Simulation summary

- Pt5InP (P4/mmm): DFT (PBEsol) density of states within about 0.2 eV of the Fermi level 0.188 states/eV per atom
- VRh (Cmmm, no. 65): MS2 density of states within about 0.2 eV of the Fermi level 0.573 states/eV per atom, mean Fermi velocity 3.135 10⁵ m/s
- HfRuRhGa (F4̄3m, no. 216): MS0 density of states within about 0.2 eV of the Fermi level 0.073 states/eV per atom
- Y₂Mn₄SnSi₃ (Amm2, no. 38): DFT (PBEsol) density of states within about 0.2 eV of the Fermi level 0.623 states/eV per atom, spin polarisation near the Fermi level -20.04 %, largest spin moment on one atom 1.867 μB
- TiNbGe (P6̄2m, no. 189): HSEsol density of states within about 0.2 eV of the Fermi level 0.415 states/eV per atom
- CaLaAuGa (F4̄3m, no. 216): hybrid DFT (HSE06) density of states within about 0.2 eV of the Fermi level 0.510 states/eV per atom, mean Fermi velocity 5.928 10⁵ m/s, shear modulus (Hill average) 23.66 GPa, Young's modulus (Hill average) 62.05 GPa, elastic constant C11 74.54 GPa, elastic constant C12 44.94 GPa
- Zr₃Nb₃Ir₂ (Pmm2, no. 25), on the lattice of Ti3Nb3Ir2: DFT (PBEsol) density of states within about 0.2 eV of the Fermi level 0.734 states/eV per atom
- Ti₅Pd (Cmmm, no. 65), +1% uniaxial strain along [100]: DFT (PBEsol) density of states within about 0.2 eV of the Fermi level 1.369 states/eV per atom, energy relative to the unstrained cell 0.405 meV/atom, uniaxial stress, positive in tension 0.188 GPa
- CuGa₇ (Fm3̄m, no. 225): DFT (PBEsol) density of states within about 0.2 eV of the Fermi level 0.322 states/eV per atom
- Ru₂RhAl₃ (Cmmm, no. 65): HISS density of states within about 0.2 eV of the Fermi level 0.235 states/eV per atom
- BaPdZnAl (R3m, no. 160): DFT (PBEsol) density of states within about 0.2 eV of the Fermi level 0.728 states/eV per atom, mean Fermi velocity 4.852 10⁵ m/s, shear modulus (Hill average) 19.78 GPa, Young's modulus (Hill average) 52.86 GPa, elastic constant C11 122.8 GPa, elastic constant C12 49.56 GPa
- ordered Zr₂Ge₀.₅Si₀.₅ (I422, no. 97), -4.5% biaxial strain in the (100) plane, other dimensions held: DFT (PBEsol) density of states within about 0.2 eV of the Fermi level 0.464 states/eV per atom, energy relative to the unstrained cell 86.42 meV/atom, mean in-plane stress, positive in tension -17.78 GPa
- D022 MoNi₃: DFT-LDA density of states within about 0.2 eV of the Fermi level 0.758 states/eV per atom, mean Fermi velocity 3.073 10⁵ m/s
- V₃Nb (P4/mmm, no. 123), on the lattice of V3W: DFT (r2SCAN) density of states within about 0.2 eV of the Fermi level 1.638 states/eV per atom, mean Fermi velocity 3.670 10⁵ m/s, Drude plasma energy (mean over directions) 7.677 eV, Drude plasma energy (in the basal plane) 7.612 eV, Drude plasma energy (along c) 7.806 eV, resistivity times mean free path, ρλ (mean over directions) 3.907 10⁻¹⁶ Ω m²
- MoRu₅ (P6̄2m, no. 189): MS0 density of states within about 0.2 eV of the Fermi level 0.753 states/eV per atom
- Sn₂TiSe₄S₂ (C2/m, no. 12): r²SCAN-L density of states within about 0.2 eV of the Fermi level 0.120 states/eV per atom
- Ta₃AuZn₂ (P4/mmm, no. 123): DFT (r2SCAN) density of states within about 0.2 eV of the Fermi level 0.452 states/eV per atom
- BaAuAs (P6̄m2, no. 187): DFT (r2SCAN) density of states within about 0.2 eV of the Fermi level 0.088 states/eV per atom
- Nb₅Fe (P4/mmm, no. 123), -0.8% biaxial strain in the (001) plane: DFT (PBEsol) density of states within about 0.2 eV of the Fermi level 0.941 states/eV per atom, spin polarisation near the Fermi level 6.22 %, largest spin moment on one atom 0.936 μB, energy relative to the unstrained cell 1.771 meV/atom, mean in-plane stress, positive in tension -2.357 GPa
- ordered PtS₁.₅Te₀.₅ (P3m1, no. 156): AM05+SOC density of states within about 0.2 eV of the Fermi level 0.207 states/eV per atom
- L12 Ni₃Sn (Pm3̄m, no. 221), +1.6% uniaxial strain along [001], other dimensions held: r²SCAN+SOC density of states within about 0.2 eV of the Fermi level 0.679 states/eV per atom, mean Fermi velocity 1.466 10⁵ m/s, energy relative to the unstrained cell 2.636 meV/atom, uniaxial stress, positive in tension 4.194 GPa
- PdPt₂Te₃Se₃ (R3, no. 146): MS-PBEl density of states within about 0.2 eV of the Fermi level 0.377 states/eV per atom
- HfInSn (Cmcm, no. 63): vdW-DF-C09 density of states within about 0.2 eV of the Fermi level 0.487 states/eV per atom
- La₃Ga₂ (I4/mmm, no. 139): DFT (r2SCAN) density of states within about 0.2 eV of the Fermi level 1.083 states/eV per atom, Drude plasma energy (mean over directions) 4.199 eV, Drude plasma energy (in the basal plane) 4.693 eV, Drude plasma energy (along c) 2.974 eV, resistivity times mean free path, ρλ (mean over directions) 12.40 10⁻¹⁶ Ω m², resistivity times mean free path, ρλ (in the basal plane) 9.806 10⁻¹⁶ Ω m²